Simulation summary

Sn₅S₆ in #166 by vdW-DF-cx => heat of formation -0.67 eV/atom
Zr2Ag2Mg3Sn in Fmmm by r2SCAN+SOC (remark: doubtful: it includes the strain energy of another functional's geometry) => heat of formation -0.15 eV/atom
CoHfLiGe in #216 by HSE06 hybrid DFT => heat of formation -0.44 eV/atom
Bi₂VZr₃Nb₃ in #189 by HSE06 hybrid DFT => heat of formation -0.21 eV/atom
HgLiFrTe₂ in #119 by DFT (PBEsol) => heat of formation -0.76 eV/atom
Ag₅Ti in #65 by r2SCAN+rVV10 (remark: doubtful: it includes the strain energy of another functional's geometry) => heat of formation 0.10 eV/atom
Ir₂P₅O₁₂ in #12 by SevenNet-0 (machine-learned potential) => heat of formation -1.21 eV/atom
CrMn₂Te₆ in #12 by SevenNet-l3i5 (machine-learned potential) (remark: doubtful: it includes the strain energy of another functional's geometry) => heat of formation -0.20 eV/atom
Ta8BP3 in P422 by GAM => heat of formation -0.80 eV/atom
HgZn5Te6 in P3m1 by DFT (PBEsol) => heat of formation -0.34 eV/atom
Ga₂Co₂Ca in #139 by DFT-LDA (remark: doubtful: it includes the strain energy of another functional's geometry) => heat of formation -0.30 eV/atom
Nb₃WC₂N₂ in #156 by DFT (PBEsol) => heat of formation -0.74 eV/atom
Au₅Ba in #191 by DFT (PBEsol) => heat of formation -0.29 eV/atom
PtSeO₄ in #63 by HSE06 hybrid DFT => heat of formation -0.46 eV/atom
CrPd5Te in P4/mmm by MACE-MPA-0 (machine-learned potential) => heat of formation -0.15 eV/atom
Au6CdAs in Pmm2 by r2SCAN meta-GGA => heat of formation 0.02 eV/atom
U₃As₄ in #220 by DFT (PBEsol) => heat of formation -0.67 eV/atom; vs lab value: formation enthalpy = -720 kJ/mol (298 K)
Zr3CrAl2C2 in P3m1 by SevenNet-0 (machine-learned potential) => heat of formation -0.52 eV/atom
Au₈Ni₃ in #12 by DFT-LDA (remark: doubtful: it includes the strain energy of another functional's geometry) => heat of formation 0.13 eV/atom
ZnTi2O4 in Fd-3m by DFT-LDA (remark: doubtful: it includes the strain energy of another functional's geometry) => heat of formation -2.87 eV/atom
Pb2CoNbO6 in Fm-3m by WC (remark: doubtful: it includes the strain energy of another functional's geometry) => heat of formation -1.81 eV/atom
Sn₄NiAuPd₄ in #6 by DFT-LDA (remark: doubtful: it includes the strain energy of another functional's geometry) => heat of formation -0.37 eV/atom
RuLaSi₂ in #63 by r2SCAN meta-GGA => heat of formation -0.88 eV/atom
Co₂VTa in #11 by MACE-MPA-0 (machine-learned potential) => heat of formation -0.15 eV/atom
In₅As₂P₂Sb in #1, P1 order with 44% unlike pairs by MS1 (remark: doubtful: it includes the strain energy of another functional's geometry) => heat of formation -0.20 eV/atom
VRbCs₂F₆ in #2 by PBE+U => heat of formation -3.18 eV/atom
SnMn₃ in #225 by AM05 (remark: not the ground state; doubtful: it includes the strain energy of another functional's geometry) => heat of formation 0.42 eV/atom
NiNa₃O₂ in #136 by r2SCAN meta-GGA => heat of formation -1.23 eV/atom
InSbSe₃ in #9 by r2SCAN meta-GGA (remark: doubtful: it includes the strain energy of another functional's geometry) => heat of formation -0.40 eV/atom
Pt2CuAl in P2/m by HSE06 hybrid DFT (remark: doubtful: it includes the strain energy of another functional's geometry) => heat of formation -0.61 eV/atom
WLi₆O₆ in #148 by r2SCAN meta-GGA => heat of formation -2.31 eV/atom
ZnPd₄Sr₂Si₃ in #115 by SevenNet-0 (machine-learned potential) => heat of formation -0.75 eV/atom